First-principles data

* Mg2ZnAs2 (P42mc): r²SCANh calculated band-gap energy 1.49 eV
* Rh4TiSc3SbTe3 (#215): evGW0 calculated band-gap energy 1.04 eV
* WMg3O6 (#148): r²SCANh calculated band-gap energy 4.66 eV
* W8Sb16O47S (#1): r²SCANh calculated band-gap energy 2.03 eV
* coesite (SiO2) (C2/c): an optimally tuned hybrid calculated band-gap energy 10.01 eV [experiment: SiO2 (amorphous): band gap = 8.8 eV (photoconductivity threshold taken as the gap)]
* Pt3SrO6 (#65): DFT-HSE06 calculated band-gap energy 0.95 eV
* GdPb11SbTe17 (#1): r²SCAN+rVV10 calculated band-gap energy 0.68 eV
* RbK2Li9Nb12O24 (P-31m): DFT-HSE06 calculated band-gap energy 2.35 eV
* Bi2SF4 (#63): r²SCAN+rVV10 calculated band-gap energy 2.49 eV
* HgAg2GeS4 (#7): DD-r²SCANH with spin-orbit coupling calculated band-gap energy 1.74 eV
* gadolinium oxycarbonate (Gd2O2(CO3)) (#62): DFT-HSE06 calculated band-gap energy 5.93 eV
* Ga15Cd16SbO16N16 (#1): DFT-HSE06 calculated band-gap energy 0.00 eV